Simulation summary

Crystal, Case, Method, Remark, "Infrared intensity I⊥ (per cell, field perpendicular to the surface plane) [km/mol]"
β-Si3N4(0001) with 6.0 NH2 and 6.0 NH per nm², "band of the antisymmetric N-B stretch of BH2 bonded to B and N (2 modes per cell) at the reacting site after the step N-H* + B2H6 → N-B2H5* + H2, 1.5 nm² cell", PBEsol, not checked against measurements; the product may have lower forms, 18
hydroxylated (0001) surface of α-Al2O3 at a bridging OH coverage of 15.3 nm⁻², "band of the rock of CH3 bonded to Si (the 3rd highest in wavenumber of 3 such; one mode per cell) at the reacting site after the step O-H* + O-SiMe2(NMe2)* → (O)2SiMe2* + HNMe2 (earlier: SiMe2(NMe2)2 binds at O-H and loses NMe2 as HNMe2), 1.4 nm² cell", PBEsol, not checked against measurements; the product may have lower forms, 0.0